Calculated properties

- Sr₂Ca₂Bi₂O [Imm2]: GGA-PBEsol calculated E_g 0.72 eV
- ZrScAg6 [P-6m2]: r²SCAN cell volume per atom 18.5 A^3/atom
- FeOCl-type titanium nitride iodide, isolated sheet, 1 ML: LDA vacuum work function 5.54 eV
- ordered CoGe₀.₅Si₀.₅ [P2₁], V_Co⁰ center (next to 6 Co, 3 Ge and 4 Si), 32-site supercell, all Δμ = 0 relative to the elemental phases: GGA-PBEsol formation energy 1.28 eV
- GaBAsSb [R3m], neutral Ga interstitial, 28-atom cell, from the pure elements: GGA-PBE (remark: doubtful: it includes the strain energy of another functional's geometry) formation energy 3.78 eV
- Ba₃Ta₂O₈ [R-3m]: GGA-PBEsol theoretical density 6.649 g/cm³, average distance from each atom to its closest neighbor 2.035 Å, unit-cell edge length a 6.045 Å, length of lattice vector c 21.35 Å, average distance from Ta to its 4 nearest neighbors 1.856 Å
- SnSeS [Imma], (110) surface, 10.6 Å film: GGA-PBEsol VBM depth below vacuum 5.82 eV
- YLuSiGeO₇ [P1]: mBJ (remark: doubtful) hole effective mass (harmonic mean over directions) 4.481 m0
- In₂ScAlN₄ (0 1 0) [Cm], 8.6-Å-thick slab: HSEsol electron affinity 3.44 eV
- TiNbSiGe [Cm], (010) surface, 5.4 Å film: revPBE vacuum work function 4.10 eV
- InGa₂Sb₃ [Cm], Ga_Sb⁰ center (next to 2 Ga and 2 In), 30 atoms/cell: GGA-PBE mean outward relaxation of the nearest neighbours around the defect -0.161 Å, maximum atomic displacement in the host lattice 0.249 Å
- LaRhSb [P-62m]: MACE-MPA-0 (machine-learned potential) shear modulus (VRH average) 29.56 GPa, Hill Young's modulus E_H 79.98 GPa, elastic constant C11 124.7 GPa, elastic constant C12 73.00 GPa, elastic constant C13 72.30 GPa, elastic constant C33 129.8 GPa
- Au2Bi [Fd-3m], neutral Au vacancy, 24-atom cell: r²SCAN (remark: doubtful) near-Fermi-level density of states (DOS, window half-width ≈ 0.4 eV) 0.273 states/eV per atom
- CoPtNi (11-20) [P3m1], 4.0-Å-thick slab: GGA-PBE average distance from each atom to its closest neighbor 2.413 Å, film thickness (nucleus to nucleus) 2.708 Å, min. internuclear distance 2.234 Å
- PdNiGe [P3m1]: GGA-PBE cell volume per atom 14.2 A^3/atom
- Cs₆ZnSe₄ [P6₃mc]: PET-OMat-S (machine-learned potential) elastic constant C44 8.47 GPa, largest normal-mode wavenumber at the simulation cell's Brillouin-zone center 139.0 1/cm, Voigt-Reuss-Hill Poisson ratio ν_VRH 0.281, longitudinal sound velocity v_l (polycrystalline) 2.426 km s⁻¹, transverse sound velocity v_t of the polycrystalline aggregate 1.339 km s⁻¹, θ_D from the mean sound velocity 127.3 K
- WSiGe [Pmmn]: r²SCAN near-Fermi-level density of states (DOS, window half-width ≈ 0.4 eV) 0.164 states/eV per atom
- galena (PbS) [Fm-3m], (001) surface, 14.7 Å film: r²SCAN VBM depth below vacuum 4.34 eV [measured: PbS (Fm-3m): ionisation energy 5 eV (photoemission threshold)]
- fluorite-type nickel disilicide (1 1 1), 18.7-Å-thick slab: r²SCAN surface energy 1.14 J/m2
- Sc₃V₃Tl₂C₂ [P-4m2], Au_Tl center (next to 8 Sc and 4 V), 12.5% Au substitution: GGA-PBE unit-cell edge length a 4.324 Å, length of lattice vector c 8.576 Å, avg. dopant–NN distance (12 neighbors) 3.051 Å, relative variation of the volume per atom -0.635 %
- IrNiSi₂ (1 0 0) [Pmn2₁], 5.2-Å-thick slab: GGA-PBE near-Fermi-level density of states (DOS, window half-width ≈ 0.2 eV) 0.452 states/eV per atom
- Y₂PCl₃ [P4/mmm], V_P⁰ center, 24 atoms/cell: GGA-PBEsol mean outward relaxation of the nearest neighbours around the defect 0.181 Å, maximum atomic displacement in the host lattice 0.181 Å
- RuRh [R-3m], Oᵢ⁰ center, 32 atoms/cell: GGA-PBEsol maximum atomic displacement in the host lattice 0.175 Å
- ordered Ga₀.₂₅Al₀.₇₅N [Pmc2₁], Hᵢ⁰ center, 32-site supercell, all Δμ = 0 relative to the elemental phases: r2SCAN+rVV10 (remark: doubtful: it includes the strain energy of another functional's geometry) formation energy 3.32 eV
- w-indium nitride (10-10), 6.1-Å-thick slab: LDA VBM depth below vacuum 5.44 eV
- pyrite-type osmium diselenide (0 0 1), 11.9-Å-thick slab: PW91 electron affinity 4.66 eV
- ReWMo₂P₄I₄ [Pm]: rev-vdW-DF2 formation energy from the elements -0.05 eV per atom
- CuPt-ordered Ga2PAs [R3m], (11-20) surface, 8.0 Å film: GGA-PBE VBM depth below vacuum 5.15 eV
- ordered Ga₀.₆Al₀.₄As (1 0 0) [Imm2], 8.1-Å-thick slab: RPBE calculated E_g 1.21 eV [measured: Ga0.6Al0.4As (alloy, F-43m): band gap 1.92 eV (film, 296 K, band-edge photoluminescence peak energy, composition by AES)]
- RuNi [R-3m]: SevenNet-0 (machine-learned potential) cell volume per atom 12.6 A^3/atom
- FeB-type TiSi [Pnma], (001) surface, 9.9 Å film: GGA-PBE near-Fermi-level density of states (DOS, window half-width ≈ 0.2 eV) 0.843 states/eV per atom
- Hf2ZrS6 [C2/m]: SevenNet-l3i5+D3(BJ) (machine-learned potential) B_0 45 GPa